First-principles data

Cu<sub>2</sub>MnSiS<sub>4</sub> in I-4 by DFT (r2SCAN) → density 3.82 g/cm³, energy above competing phases 5 meV/atom, cohesive energy 4.15 eV/atom [expt.: Cu2MnSiS4 (orthorhombic, Pmn21): density = 3.8 g/cm³]
olivine-type Mg<sub>2</sub>SnSe<sub>4</sub> by DFT (r2SCAN) → density 4.52 g/cm³, energy above competing phases 5 meV/atom, cohesive energy 3.42 eV/atom
fresnoite-type Rb<sub>2</sub>V<sub>3</sub>O<sub>8</sub> by r²SCAN+U → density 3.38 g/cm³, energy above competing phases -26 meV/atom
rock-salt thorium monoselenide by DFT (r2SCAN) → density 9.84 g/cm³, energy above competing phases 8 meV/atom, cohesive energy 5.95 eV/atom, states at Fermi level 0.72 per eV per atom [expt.: density = 10.16 g/cm³ (NaCl type, X-ray density, X-ray diffraction)]
Hg<sub>3</sub>SeS<sub>2</sub> in Cc by vdW-DF-cx → density 7.68 g/cm³, energy above competing phases 27 meV/atom, states at Fermi level 0.01 per eV per atom
RbAgZrS<sub>3</sub> in Cmcm by r²SCAN+rVV10 → density 4.47 g/cm³, energy above competing phases 33 meV/atom, cohesive energy 4.56 eV/atom
Mg4Ag3 in I4/mmm by DFT (r2SCAN) → density 5.39 g/cm³, energy above competing phases 2 meV/atom, cohesive energy 2.40 eV/atom, states at Fermi level 0.27 per eV per atom
LuMn<sub>3</sub>B<sub>2</sub> in P6/mmm by DFT (r2SCAN) → density 8.37 g/cm³, energy above competing phases 48 meV/atom, cohesive energy 4.73 eV/atom, states at Fermi level 0.50 per eV per atom